Computed values

r2SCAN+rVV10 run on polar Pca2₁ phase of ZrO2 with 25 cat.% Ce, no applied stress, random alloy modelled by one Zr24Ce8O64 SQS, single-domain, axis convention: 1 the longest axis, 3 parallel to P on the fluorite-referenced branch (remark: the polar phase is strongly distorted; functionals disagree widely) finished: clamped-ion piezoelectric constant e33 = 0.56 C/m², internal-strain part of the piezoelectric constant e33 = -1.50 C/m²
r2SCAN+rVV10 run on polar Pca2₁ phase of HfO2 with 12.5 cat.% Lu and compensating vacancies on 3.12% of O sites, no applied stress, random alloy modelled by one Hf28Lu4O62 SQS, single-domain, axis convention: 1 the longest axis, 3 parallel to P on the fluorite-referenced branch finished: clamped-ion piezoelectric constant e33 = 0.50 C/m², internal-strain part of the piezoelectric constant e33 = -1.14 C/m², clamped-ion elastic constant C33 = 439 GPa
r2SCAN+rVV10 run on wurtzite Al0.75Sc0.25N with 4.17% Mg and 4.17% Hf on the cation sublattice, zero pressure, one Al32Sc12Hf2Mg2N48 SQS, single-domain state finished: clamped-ion piezoelectric constant e33 = -0.49 C/m², internal-strain part of the piezoelectric constant e33 = 2.88 C/m², clamped-ion elastic constant C33 = 374 GPa
r2SCAN+rVV10 run on Sc-substituted wurtzite AlN (27.1% cation-site substitution), (0001) growth plane, -1% biaxial strain, one quasi-random Al35Sc13N48 simulation cell, free of domain walls finished: clamped-ion piezoelectric constant e33 = -0.57 C/m², internal-strain part of the piezoelectric constant e33 = 2.50 C/m², clamped-ion elastic constant C33 = 398 GPa